## Y2CuMnO5 (Pmn21), element: Mn
PBEsol+U+V (U and V by linear response) results
highest PBEsol+U+V on-site magnetic moment: 3.31 μ_B

## SrLaFeMoO6 (P21/m), element: Mo
PBEsol+U+V (U and V by linear response) results
highest PBEsol+U+V on-site magnetic moment: 3.91 μ_B

## Ba₄Sm₄Zn₂Ni₂Mn₂Fe₂O₂₁ (P-4m2), element: Ni
PBEsol+U+V (U and V by linear response) results
remark: 4f moments left out
highest PBEsol+U+V on-site magnetic moment: 3.75 μ_B

## MgTi₃O₆ (Ia-3), element: Ti
PBEsol+U+V (U and V by linear response) results
highest PBEsol+U+V on-site magnetic moment: 0.69 μ_B

## Co4B6O13 (I-43m), element: Co
PBEsol+U+V (U and V by linear response) results
highest PBEsol+U+V on-site magnetic moment: 2.52 μ_B

## K4Mg2TiIrO6F6 (I4/mmm), element: Ir
PBEsol+U+V (U and V by linear response) results
highest PBEsol+U+V on-site magnetic moment: 0.94 μ_B

## La₂FeVO₆ (P2₁/c), element: V
PBEsol+U+V (U and V by linear response) results
highest PBEsol+U+V on-site magnetic moment: 3.94 μ_B

## Fe11O16 (Cc), element: Fe
PBEsol+U+V (U and V by linear response) results
highest PBEsol+U+V on-site magnetic moment: 3.90 μ_B